DFT results

We ran WC on AlInSSe2 (Cc) (remark: doubtful: it includes the strain energy of another functional's geometry) and found that its formation energy referenced to the Cc phases of Al2SSe2 and In2SSe2 is 3.568 meV per atom.

We ran r²SCAN on RbLuO2 (P63/mmc) (remark: without LO-TO splitting) and found that its highest Γ-point phonon frequency is 500 cm-1.